Simulation summary

ZnTe (No. 216), Zr substituting for Zn (Zr_Zn) by r2SCAN+rVV10 with HSE06 band edges (remark: further charges may be stable) => no. of unpaired e⁻ (charge +2) 0.00, no. of unpaired e⁻ (charge +1) 1, no. of unpaired e⁻ (charge 0) 2, no. of unpaired e⁻ (charge -2) 0.00
Rh2O3(II), H interstitial (H_i) by r2SCAN with HSE06 band edges (remark: further charges may be stable) => no. of unpaired e⁻ (charge +1) 0.00, no. of unpaired e⁻ (charge 0) 1
IrSbAs (No. 14), Te substituting for As (Te_As) by r2SCAN with HSE06 band edges => no. of unpaired e⁻ (charge +1) 0.00, no. of unpaired e⁻ (charge 0) 1
Mg6SnO8 (No. 225), H interstitial (H_i) by r2SCAN with HSE06 band edges (remark: further charges may be stable; The perfect crystal gains by a distortion that a defect or a carrier set off in another calculation, so it is probably unstable at 0 K, and these numbers are for the undistorted form) => no. of unpaired e⁻ (charge +1) 0.00, no. of unpaired e⁻ (charge 0) 1
Mo2O4(P2O7) (No. 62), Sb substituting for Mo (Sb_Mo), 4c (-0.0, 0.25, 0.22) by r2SCAN with HSE06 band edges => no. of unpaired e⁻ (charge +2) 1, no. of unpaired e⁻ (charge +1) 0.00, no. of unpaired e⁻ (charge 0) 1, no. of unpaired e⁻ (charge -1) 0.00
fergusonite YNbO4, Ti substituting for Nb (Ti_Nb) by r2SCAN with HSE06 band edges (remark: further charges may be stable) => no. of unpaired e⁻ (charge +2) 1, no. of unpaired e⁻ (charge 0) 1, no. of unpaired e⁻ (charge -1) 0.00
Ca2LaNbO6 (No. 7), Ti substituting for Nb (Ti_Nb) by r2SCAN with HSE06 band edges => no. of unpaired e⁻ (charge +1) 0.00, no. of unpaired e⁻ (charge 0) 1, no. of unpaired e⁻ (charge -1) 0.00
WO3 (No. 14), native O interstitial (O_i) by r2SCAN with HSE06 band edges => no. of unpaired e⁻ (charge +2) 0.00, no. of unpaired e⁻ (charge +1) 1, no. of unpaired e⁻ (charge 0) 0.00, no. of unpaired e⁻ (charge -2) 0.00